We ran r²SCAN on cubic LiGa$_{3}$ [Pm-3m] (remark: doubtful) and found that its mean magnitude of the group velocity on the Fermi surface is 13.81 10⁵ m/s.

We ran PBEsol on B2 SiCo (remark: doubtful) and found that its mean magnitude of the group velocity on the Fermi surface is 2.449 10⁵ m/s.

We ran PBEsol on rhombohedral PtCoOSe [R3m] and found that its mean magnitude of the group velocity on the Fermi surface is 3.299 10⁵ m/s.

When monoclinic SnGe [C2/m] is calculated with PBEsol (remark: doubtful), the mean magnitude of the group velocity on the Fermi surface is 9.051 10⁵ m/s.

We ran PBE on rock-salt NbN (P = 2.5 GPa) and found that its mean magnitude of the group velocity on the Fermi surface is 8.683 10⁵ m/s.

We ran RPBE on Hg2BiCl [R3m] (remark: doubtful) and found that its mean magnitude of the group velocity on the Fermi surface is 3.132 10⁵ m/s.

We ran PBEsol on orthorhombic WMoNi$_{2}$ [Pmm2] (remark: doubtful) and found that its mean magnitude of the group velocity on the Fermi surface is 3.275 10⁵ m/s.

When cubic Se [Pm-3m] (biaxial ε$_{∥}$ = +3.6%, (001) plane) is calculated with PBE+SOC (remark: doubtful), the mean magnitude of the group velocity on the Fermi surface is 13.07 10⁵ m/s and the strain energy is 23.24 meV per atom.

We ran PBE on B2 AlIr (fixed AlCu cell) and found that its mean magnitude of the group velocity on the Fermi surface is 4.676 10⁵ m/s.

We ran r²SCAN on hexagonal ZrN [P6$_{3}$/mmc] (biaxial ε$_{∥}$ = +1.5%, (0001) plane) (remark: doubtful) and found that its mean magnitude of the group velocity on the Fermi surface is 4.588 10⁵ m/s.

When CdMnO2 [R-3m] is calculated with LDA, the mean magnitude of the group velocity on the Fermi surface is 2.333 10⁵ m/s and the maximum site-projected spin moment is 4.346 Bohr magnetons.

We ran PBEsol on SrSn2 [P6/mmm] (remark: doubtful) and found that its mean magnitude of the group velocity on the Fermi surface is 6.900 10⁵ m/s.

When Hg2TeS [R-3m] is calculated with LAK (remark: doubtful), the mean magnitude of the group velocity on the Fermi surface is 6.951 10⁵ m/s.

When tetragonal Nb$_{2}$CN [P4/mmm] (shear strain of +1.5% between the [001] and [110] directions) is calculated with r2SCAN+rVV10, the mean magnitude of the group velocity on the Fermi surface is 7.979 10⁵ m/s.

We ran SCAN on cubic InPtAgGa [F-43m] and found that its mean magnitude of the group velocity on the Fermi surface is 7.508 10⁵ m/s.

When Mg [Im-3m] is calculated with WC (remark: doubtful), the mean magnitude of the group velocity on the Fermi surface is 10.99 10⁵ m/s.

We ran r2SCAN+rVV10 on ZnPt [Pm-3m] (remark: doubtful) and found that its mean magnitude of the group velocity on the Fermi surface is 5.823 10⁵ m/s.

We ran PBEsol on trigonal TaNbC [P3m1] (biaxial ε$_{∥}$ = -3%, (11-20) plane) (remark: doubtful) and found that its mean magnitude of the group velocity on the Fermi surface is 3.274 10⁵ m/s.

We ran LDA on hcp Ir [P63/mmc] (+2% biaxial strain in the (0001) plane) (remark: doubtful) and found that its mean magnitude of the group velocity on the Fermi surface is 4.970 10⁵ m/s and its strain energy is 23.27 meV per atom.

When hexagonal HfZrN$_{2}$ [P-6m2] (biaxial ε$_{∥}$ = -2%, (0001) plane) is calculated with rSCAN (remark: doubtful), the mean magnitude of the group velocity on the Fermi surface is 4.957 10⁵ m/s.

When WC-type WN (biaxial ε$_{∥}$ = +3%, (0001) plane) is calculated with LDA, the mean magnitude of the group velocity on the Fermi surface is 6.955 10⁵ m/s, the strain energy is 36.35 meV per atom and the mean in-plane stress (negative in compression) is 19.23 GPa.

When BaSi2 [P-3m1] (on the lattice of CaSi2) is calculated with PBE+SOC (remark: doubtful), the mean magnitude of the group velocity on the Fermi surface is 5.728 10⁵ m/s.

We ran optB88-vdW on rhombohedral InGaNAs [R3m] (remark: doubtful) and found that its mean magnitude of the group velocity on the Fermi surface is 3.650 10⁵ m/s.

We ran PBE on rhombohedral KTiPCl [R3m] and found that its mean magnitude of the group velocity on the Fermi surface is 0.978 10⁵ m/s and its maximum site-projected spin moment is 0.745 Bohr magnetons.

We ran LDA on cubic NiFe [Pm-3m] (remark: doubtful) and found that its mean magnitude of the group velocity on the Fermi surface is 2.230 10⁵ m/s.

When orthorhombic InSbPAs [Pmm2] (biaxial ε$_{∥}$ = +1.5%, (010) plane) is calculated with PBE (remark: doubtful), the mean magnitude of the group velocity on the Fermi surface is 6.207 10⁵ m/s.

We ran PBEsol on L12 Ag$_{3}$In (P = 5 GPa) and found that its mean magnitude of the group velocity on the Fermi surface is 12.59 10⁵ m/s, its direction-averaged ω$_{p}$ is 8.594 eV and its (ρλ)_avg over directions is 8.874 10⁻¹⁶ Ω m².

When orthorhombic TiTaGe$_{2}$ [Cmmm] (P = 5 GPa) is calculated with PBE (remark: doubtful), the mean magnitude of the group velocity on the Fermi surface is 4.358 10⁵ m/s.

When bcc Cd is calculated with LDA (remark: doubtful), the mean magnitude of the group velocity on the Fermi surface is 14.12 10⁵ m/s.

We ran LDA on hexagonal close-packed Pb (remark: doubtful) and found that its mean magnitude of the group velocity on the Fermi surface is 10.68 10⁵ m/s.

We ran LDA on trigonal PtTe$_{2}$ [P-3m1] (biaxial ε$_{∥}$ = -1%, (10-10) plane) (remark: doubtful) and found that its mean magnitude of the group velocity on the Fermi surface is 5.467 10⁵ m/s.

When W2CoNi [P4/mmm] (on the lattice of Fe2CoNi) is calculated with PBEsol (remark: doubtful), the mean magnitude of the group velocity on the Fermi surface is 2.763 10⁵ m/s.